DFT results

Q: What does r²SCAN with spin–orbit coupling give for GaCrV2 (P4/mmm)?
A: The orbital moments (spins along c, Cr) is -0.005 μB and the orbital moments (spins along a, Cr) is -0.006 μB.

Task: estimate the r²SCAN result for AgPt5P (P4/mmm).
Answer: width of hyperbolic range 0.00 eV

Q: What does r²SCAN with spin–orbit coupling give for Cu2Sr4O7 (P2_1/c) (remark: The undoped crystal's own electrons and holes change the coefficient by 10 μV/K or more up to 10¹⁹ per cm³ at 900 K, and the second set's often at heavier doping and lower temperature too. Those values hang on the gap, and on giving electrons and holes the same relaxation time. r2SCAN usually makes a gap too narrow)?
A: The undoped Seebeck coefficient (best conducting, 900 K) is -1 μV/K and the undoped Seebeck coefficient (third, 900 K) is -270 μV/K.

Task: estimate the r²SCAN result for Ca4Al6O12S (I-43m) (at 600 K).
Answer: frequency below which heat is carried (50%) 55 cm-1

Q: What does r²SCAN give for AlIr2Mg (P4/mmm)?
A: The field gradient Vzz (Ir) is 0.67 ×10²¹ V/m² and the field gradient's asymmetry (Ir) is 0.27.

Q: What does r²SCAN+rVV10 give for I41md NbAs(001) on Pm-3m Ni3Si(100) (remark: the work of separation and contact potential missed their lab checks)?
A: The work of separation is 4.20 J/m², the shortest distance across is 2.31 Å and the contact potential is -0.57 eV.

Q: What does r²SCAN with spin–orbit coupling give for VCoGa2 (P4/mmm)?
A: The orbital moments (spins along a, Co) is 0.035 μB and the orbital moments (spins along c, Co) is 0.039 μB.

Q: What does r²SCAN+U give for Mo2FeCsO8 (P-3) (300 K)?
A: The lattice thermal conductivity within one 100 nm grain (a) is 1.6 W/(m K), the lattice thermal conductivity within one 100 nm grain (b) is 1.6 W/(m K) and the lattice thermal conductivity within one 100 nm grain (c) is 0.49 W/(m K).

Task: estimate the r²SCAN result for Co2CrSi (Fm-3m).
Answer: universal anisotropy index 1.7

Task: estimate the r²SCAN+rVV10 result for HgSeHBr (Cm).
Answer: field gradient Vzz (Hg) 54.4 ×10²¹ V/m², field gradient's asymmetry (Hg) 0.11, quadrupole coupling size (Hg) 509 MHz and highest NQR line (Hg) 255 MHz

Q: What does r²SCAN with HSE06 band edges give for a Sr vacancy in Zn2SrBaO2Se2 (P3m1) (remark: further charges may be stable)?
A: The zero phonon line (electron capture at charge -1) is 1.84 eV, the relaxation energy (electron capture at charge -1) is 0.63 eV, the mean phonon energy (electron capture at charge -1) is 27 meV, the lower bound on the Huang Rhys factor (electron capture at charge -1) is 23.6, the classical barrier to nonradiative capture (electron capture at charge -1) is 0.59 eV and the emission peak if radiative (electron capture at charge -1) is 1.22 eV.

Q: What does r²SCAN give for Ag2GaBSe4 (I-4)?
A: The rms displacement at 298 K (Ag, c) is 0.172 Å, the rms displacement at 298 K (Ag, perpendicular to c) is 0.172 Å, the rms displacement at 298 K (Ga, c) is 0.106 Å, the rms displacement at 298 K (Ga, perpendicular to c) is 0.108 Å, the rms displacement at 298 K (B, c) is 0.103 Å and the rms displacement at 298 K (B, perpendicular to c) is 0.101 Å.

Task: estimate the HSE06 with spin–orbit coupling result for electron carriers in NpNa5O6 (C2/m) (remark: The electrons are so heavy that they may hop rather than move in bands, which the calculation assumes).
Answer: Seebeck coefficient at 300 K (doping 1e+20 per cm³) -418 μV/K and Seebeck coefficient at 300 K (doping 1e+21 per cm³) -213 μV/K

Q: What does r²SCAN give for the Mössbauer signal from 193Ir nuclei in Ir2Ba3H12 (P-3m1)?
A: The quadrupole splitting (Ir) is -0.16 mm/s, the field gradient Vzz (Ir) is -1.01 ×10²¹ V/m² and the field gradient's asymmetry (Ir) is 0.00.

Task: estimate the r²SCAN shifted to the HSE06 gap result for PtNa3O4 (P2/c).
Answer: direct absorption at 589 nm 16 per μm

Task: estimate the r²SCAN with spin–orbit coupling result for Al2Fe9V (P4/mmm).
Answer: magnetic anisotropy constant -0.44 MJ/m³ and magnetic anisotropy energy -0.040 meV per magnetic atom

Q: What does r²SCAN give for VK2Te3 (P-1) (remark: The state that began with all its spins parallel has moments of quite other sizes, and lies 27 meV per spin above this order in r2SCAN+rVV10, which is far less than in the model. So its spins don't follow the model, and none of these values can be relied on)?
A: The mean spins by Hirshfeld partitioning (V) is 0.94 μB.

Q: What does r²SCAN+rVV10 give for the monoclinic MgV2O6(001)/trigonal SiO2(01-11) interface?
A: The work of separation is 1.30 J/m² and the interface dipole is -0.82 eV.

Task: estimate the r²SCAN+rVV10 with HSE06 band edges result for the cubic C(100)/rhombohedral KErS2(10-11) interface (remark: 4f levels left out).
Answer: valence offset (film less substrate) 0.20 eV and conduction offset (film less substrate) 2.30 eV

Task: estimate the r²SCAN with spin–orbit coupling result for WCrCoIr (Pmmm).
Answer: orbital moments (spins along b, Co) 0.058 μB and orbital moments (spins along b, Ir) 0.010 μB

Q: What does r²SCAN+rVV10 give for RhBa2N (P4/mmm)?
A: The electrons outside the atoms per formula unit is 0.07.

Task: estimate the r²SCAN result for Sm2ZnS2O14Te2 (P-1) (300 K).
Answer: median free path (heat carriers) 21 nm and median lifetime (heat carriers) 8.2 ps

Q: What does r²SCAN+rVV10 shifted to the HSE06 gap give for C9H3F5O2 (P-1)?
A: The Abbe number is 12.

Task: estimate the r²SCAN+rVV10 with HSE06 band edges result for an Al(001)/γ-LiAlO2-structured LiAlO2(100) stack.
Answer: electron barrier 2.22 eV